HSE06 gives nitrogen on the oxygen site near the interface of a-HfO$_2$ on a-InGa$_3$Zn$_2$O$_8$ (distance from interface 1 into the amorphous InGa$_3$Zn$_2$O$_8$: 2.3 Å) (remark: one site in one model; includes a wider rearrangement of the stack; its depth differs with its charge; this method missed its lab check) a transition level above valence band of amorphous InGa3Zn2O8 (+5/+4) of 1.00 eV.